Calculated properties

crystal & symmetry & system & theory & remark & result & experiment \\
\hline
tetragonal Al2NiRh & P4/mmm, #123 & - & PBE & - & electronic DOS in a window of about ±0.2 eV centered on the Fermi energy 0.438 states/eV per atom; ⟨vF⟩ 4.500 10⁵ m/s; arithmetic mean of the Voigt and Reuss shear moduli 78.03 GPa; VRH Young's modulus 203.9 GPa; elastic tensor component C11 244.0 GPa; elastic tensor component C12 135.4 GPa & - \\
cubic CsMnF3 & Pm-3m & - & PBE & not the ground state & crystallographic density Dx 4.824 g/cm³; mean nearest-neighbour (NN) spacing 2.374 Å; unit-cell edge length a 4.384 Å; avg. NN distance at the Cs site (12 neighbors) 3.100 Å & a = 4.328 Å (cubic perovskite (CsMnF3 II), high-pressure phase quenched to ambient conditions) \\
orthorhombic MnNa2Cl4 & Pbam, #55 & +3% uniaxial deformation along [001] & r2SCAN & - & net magnetization 0.7 μ_B/atom & - \\
MoWTe4 & - & two-dimensional (2D) nanosheet & PBE & - & ionization energy 4.8 eV & - \\
monoclinic Al4Ga4N7P & Cm, #8 & - & PBEsol & - & unit-cell edge length a 21.76 Å; unit-cell edge length b 3.227 Å; unit-cell parameter c 5.603 Å; crystallographic density Dx 4.503 g/cm³; mean nearest-neighbour (NN) spacing 1.927 Å; β angle of the conventional unit cell 104.7 degrees & - \\
Sr2ScBiO6 & P4/mmm & on the lattice of Sr2ScNbO6 & PBEsol & - & mean nearest-neighbour (NN) spacing 2.140 Å; avg. NN distance at the Bi site (6 neighbors) 2.009 Å & - \\
SrSbSe2Cl & - & sheet & PBE & - & ionization energy 5.4 eV & - \\
ZrTiSi2 & P21/m & -3% biaxial strain in the (100) plane & PET-OMat-S (machine-learned potential) & - & volume per atom 16 Å^3/atom & - \\
trigonal Ge2Si & P3m1, #156 & - & GFN1-xTB (tight binding) & without LO-TO splitting & highest phonon wavenumber at q = 0 (without LO–TO splitting) 327 cm^-1 & - \\
orthorhombic SnPb4SeTe4 & Imm2, #44 & +2.4% [001] uniaxial strain, lateral dimensions fixed & GFN1-xTB (tight binding) & - & strain-induced change in total energy 7.801 meV/atom; uniaxial stress (tension positive) 3.484 GPa & - \\
tetragonal Ti3C2F & P-4m2, #115 & - & PBEsol & doubtful: it includes the strain energy of another functional's geometry & E_f -0.9 eV atom⁻¹ & - \\
monoclinic Pt2GeSi & P21/m, #11 & (001) biaxial strain, ε∥ = +1%, ε⊥ = 0 & AM05 & - & electronic DOS in a window of about ±0.2 eV centered on the Fermi energy 0.253 states/eV per atom; strain-induced change in total energy 3.755 meV/atom; average in-plane normal stress (+ tensile, − compressive) 3.702 GPa & - \\
OsSb2 & Pnnm & +2% uniaxial strain along [100] & optB88-vdW & - & directional harmonic mean hole mass ⟨1/mh*⟩⁻¹ 0.504 m_0; strain-induced change in total energy 5.156 meV/atom; uniaxial stress (tension positive) 3.606 GPa & - \\
tetragonal Bi2PbTe4 & I-4m2, #119 & - & r2SCAN+SOC & doubtful: it includes the strain energy of another functional's geometry & E_f -0.1 eV atom⁻¹ & Bi2PbTe4 (R-3m): formation enthalpy -150 kJ/mol \\
tetragonal CuRh2 & I4/mcm, #140 & (100) in-plane biaxial strain of +0.5% & PBE & - & net magnetization 0.6 μ_B/atom & - \\
trigonal MoWS2Te2 & P3m1, #156 & (0001) biaxial strain, ε∥ = +4.5%, ε⊥ = 0 & PBE+D3(BJ) & - & mean nearest-neighbour (NN) spacing 2.554 Å; shortest center-to-vertex distance in the Te coordination polyhedron 2.736 Å; maximum first-shell bond length around tellurium 2.741 Å & - \\
vanadium dioxide(R) & - & (100) biaxial strain, ε∥ = +1.6%, ε⊥ = 0 & r2SCAN & - & net magnetization 0.3 μ_B/atom & - \\
tetragonal AlFeAgF6 & P42nm, #102 & - & PBE+U & - & net magnetization 0.4 μ_B/atom & - \\
tetragonal Sc2ZnSiO6 & I4/m, #87 & pressurized to 4 GPa & LDA & - & relative change in volume ΔV/V0 -1.890 % & - \\
orthorhombic Al4PSb3 & Pmm2, #25 & - & PBE+D3 & - & computed minimum vertical band gap 0.668 eV & - \\
trigonal Sn3Mg4SiP8 & P3m1, #156 & - & PET-OMat-S (machine-learned potential) & - & volume per atom 25 Å^3/atom & - \\
chalcopyrite zinc tin arsenide & - & - & PET-OMAD-S (machine-learned potential) & - & elastic tensor component C44 38.88 GPa; Poisson's ratio from the Hill-averaged bulk and shear moduli 0.286; isotropic aggregate VP 4.186 km s⁻¹; S-wave velocity of the polycrystalline material 2.293 km s⁻¹; ΘD (elastic) 260.1 K & transverse speed of sound 2.49 km/s, Debye temperature 271 K (chalcopyrite) \\
monoclinic Ni4Pt3RuSi8 & Pm, #6 & - & LDA & - & electronic DOS in a window of about ±0.4 eV centered on the Fermi energy 0.295 states/eV per atom & - \\
trigonal TiSi2C2Sn & P3m1, #156 & pressurized to 2 GPa & vdW-DF & - & electronic DOS in a window of about ±0.2 eV centered on the Fermi energy 0.408 states/eV per atom; largest on-site spin moment 0.205 μB & - \\
monoclinic ZnMgSi2O6 & Cm, #8 & +1% uniaxial deformation along [010] & optB88-vdW & doubtful & directional harmonic mean hole mass ⟨1/mh*⟩⁻¹ 2.268 m_0 & - \\
cubic Mn3S4 & Fd-3m, #227 & - & RPBE & not the ground state & electronic DOS in a window of about ±0.4 eV centered on the Fermi energy 0.667 states/eV per atom; near-EF spin polarization 28.38 %; largest on-site spin moment 4.053 μB & - \\
Zr2S3Te & P3m1 & +3% biaxial strain in the (0001) plane & PBE+D3(BJ) & - & out-of-plane strain normal to (0001) -3.253 % & - \\
α-germanium nitride & - & - & PBE & - & computed band-gap energy 2.0 eV & - \\
Ga3N2Sb & P3m1 & - & PBEsol & - & electronic DOS in a window of about ±0.4 eV centered on the Fermi energy 0.221 states/eV per atom & - \\
tetragonal PdRuGe & P4/nmm, #129 & (001) in-plane biaxial strain of +3% & TPSS & - & net magnetization 0.2 μ_B/atom & - \\
cubic TiSiO4 (titanium orthosilicate) & F-43m, #216 & - & PBE & - & static relative permittivity 5 & Ti0.5Si0.5O2 (alloy): static permittivity 23 (sol-gel film calcined at 600 C, 0.5 kHz to 13 MHz, approximate) \\
trigonal In2SeS & P3m1, #156 & - & MACE-MPA-0+D3(BJ) (machine-learned potential) & - & arithmetic mean of the Voigt and Reuss shear moduli 16.18 GPa; VRH Young's modulus 40.86 GPa; elastic tensor component C11 71.64 GPa; elastic tensor component C12 26.69 GPa; elastic tensor component C13 8.35 GPa; elastic tensor component C33 43.05 GPa & - \\